| Compound | Case | Functional | Remark | Q_Bader/A of the B [e/nm²] |
|---|---|---|---|---|
| junction of two bcc W(110) electrodes separated by B at 3.5 atoms per nm² | written bottom/top, parallel close-packed rows | DFT (r2SCAN) | an idealized interface | -2.7 |
| junction of two bcc Mo(110) electrodes separated by B at 3.6 atoms per nm² | written bottom/top, parallel close-packed rows | DFT (r2SCAN) | an idealized interface | -2.6 |